Calculated properties

crystal & space group & system & method & remark & result \\
\hline
Mo$_{2}$Ni$_{3}$Pt$_{3}$ & R$\bar{3}$m, rhombohedral & periodic 1/1 multilayer & GGA-PBEsol & - & density of states within about 0.4 eV of the Fermi level 1.307 states/eV per atom; spin polarisation near the Fermi level 10.56 %; shear modulus (Hill average) 100.6 GPa; Young's modulus (Hill average) 267.6 GPa; Poisson's ratio (Hill average) 0.330; longitudinal speed of sound in a polycrystal 5.198 km/s \\
InCrFBr2 & P4/mmm & - & vdW-DF2 & - & net magnetic moment 0.80 μB/atom \\
Mo$_{3}$Ir & Pm$\bar{3}$n, cubic & - & GGA-PBEsol & - & formation energy -0.10 eV/atom \\
rutile-type zirconia & - & - & SCAN+rVV10 & doubtful & mean electron effective mass 0.79 m_e \\
Zr2WSiGe & Pmc21 & 2 + 2 superlattice & r²SCAN & - & volume 17.4 Å³/atom \\
Mo$_{2}$SiP & Pmc2$_{1}$, orthorhombic & periodic 1/1 multilayer & AM05 & doubtful: the average over energy may be far from the value at the Fermi level itself, and can even change the other way & density of states within about 0.4 eV of the Fermi level 0.521 states/eV per atom \\
Ga2AlBP3Sb & P3m1 & 2 + 2 superlattice & LDA & - & density of states within about 0.4 eV of the Fermi level 0.173 states/eV per atom \\
ZrI$_{2}$Cl & Ama2, orthorhombic & - & rev-vdW-DF2 & - & volume 34.7 Å³/atom \\